Calculated properties

MgO (magnesium monoxide), oxygen divacancy / DFT-HSE06 / E_bind ((V_O–V_O)⁺⁴ from V_O⁺² + V_O⁺², isolated defects minus complex) -1.42 eV / E_bind ((V_O–V_O)⁺³ from V_O⁺¹ + V_O⁺², isolated defects minus complex) -0.53 eV / E_bind ((V_O–V_O)⁺² from V_O⁺¹ + V_O⁺¹, isolated defects minus complex) -0.30 eV / E_bind ((V_O–V_O)⁺¹ from V_O⁰ + V_O⁺¹, isolated defects minus complex) 0.37 eV / E_bind ((V_O–V_O)⁰ from V_O⁰ + V_O⁰, isolated defects minus complex) 0.11 eV